Simulation summary

Q: What does r2SCAN with a full core hole give for an O atom (neighbours Ga at 1.93 Å (which has 4 O), In at 2.11 Å (5 O), In at 2.20 Å (5 O)) in a-InGaZnO4 obtained at a quenching rate of 3 K ps⁻¹ (defect-free, melt-quenched sample 6, broadened by 1 eV, energy scale aligned to the experimental peak of ZnO) (remark: such values missed their lab check; a learned potential made the glass)?
A: The oxygen K-edge XAS onset (0.25 Mb cross-section threshold) is 531.30 eV, the centroid energy of the O K-edge absorption spectrum between 528 and 548 eV is 538.48 eV, the energy position of peak 1 of 5 in the O K-edge X-ray absorption near-edge structure is 532.5 eV, the E_peak (O K-edge XAS, 2nd of 5 peaks) is 535.1 eV, the O K-edge XANES peak position (peak 3 of 5) is 537.7 eV and the O K-edge XANES peak energy (peak 4 of 5) is 539.5 eV.